Computed values

## clean Ir(111) single-crystal surface, ordered monolayer of the phosphonic acid C11H23O3P (R-PO(OH)2 → RPO3H* + ½ H2, R = undec-10-enyl), 5.24 molecules per nm², 1 per cell
rev-vdW-DF2 results
remark: not checked against measurements
Φ<sub>bare</sub>: 5.79 eV

## clean Al(111) single-crystal surface, ordered monolayer of the alcohol C10H5F17O (R-OH → RO* + ½ H2, R = 1H,1H,2H,2H-perfluorodecyl), 3.63 molecules per nm², 1 per cell
BEEF-vdW on rev-vdW-DF2 geometries results
remark: not checked against measurements
Φ<sub>bare</sub>: 4.28 eV